formula	system	functional	electron affinity (EA) [eV]
Bi6Se2STe6	ultrathin sheet	GGA-PBEsol	4.59